## tetragonal Th2CoC2 (No. 139)
r2SCAN meta-GGA results
V/N: 17.6 Å³ per atom